DFT results

crystal  symmetry  case  method  workfunction [eV]
CaGaC3  Pmmm  (001) surface  DFT (r2SCAN)  2.70